Calculated properties

Crystal & Space group & Functional & Bulk elastic modulus [GPa] \\
\hline
potassium scandium molybdenum oxide KScMo$_3$O$_8$ & #186 & r2SCAN+U & 59 \\
Ge5Te4I & R-3m & r2SCAN+rVV10 & 47 \\
KAgV2Te2O12 & Cm & r2SCAN+U & 74 \\
nickel manganese oxide NiMn$_4$O$_5$ & #87 & r2SCAN+U & 169 \\
CaSc$_4$Se$_4$I$_2$ & #164 & r2SCAN+rVV10 & 45 \\
MgHfB4 & P6/mmm & r2SCAN meta-GGA & 189 \\
ordered Cs$_2$Te$_{1.5}$Se$_{0.5}$S & #1 & r2SCAN+rVV10 & 15 \\
beryllium bromide BeBr$_2$ & #137 & r2SCAN+rVV10 & 24 \\
silver zinc silicide Ag$_6$Zn$_2$Si & #44 & r2SCAN meta-GGA & 102 \\
ordered Ba$_{1.75}$Sr$_{0.25}$BiAlO$_6$ & #215 & r2SCAN meta-GGA & 147 \\
ordered GaGeSe$_{0.5}$S$_{0.5}$ & #160 & r2SCAN+D4 & 38 \\
titanium indium nitride Ti$_3$InN & #221 & GGA-PBEsol & 169 \\
Cd$_2$PI & #19 & r2SCAN meta-GGA & 18 \\
strontium vanadium oxide SrV$_{10}$O$_{15}$ & #64 & r2SCAN+U & 172 \\
hafnium nickel germanide Hf$_3$NiGe$_3$ & #12 & r2SCAN meta-GGA & 154 \\
Zr$_4$O$_5$N$_2$ & #15 & r2SCAN meta-GGA & 129 \\
Dy$_8$CP$_6$ & #225 & r2SCAN meta-GGA & 87 \\
ordered InGaGe$_{0.5}$Si$_{0.5}$As$_{1.5}$P$_{0.5}$ & #8 & r2SCAN+rVV10 & 71 \\
Tl$_2$HfSi$_3$O$_9$ & #176 & r2SCAN meta-GGA & 75 \\
Mg2VO3 & I4/mmm & r2SCAN meta-GGA & 176 \\
Cu4Zn5CoS10 & R3m & r2SCAN meta-GGA & 82 \\
LiCu2O3 & Immm & r2SCAN+U+rVV10 & 159 \\
PbGa2Al2O7 & C2/c & r2SCAN meta-GGA & 112 \\
thallium barium niobium oxide TlBaNbO$_4$ & #19 & r2SCAN meta-GGA & 50 \\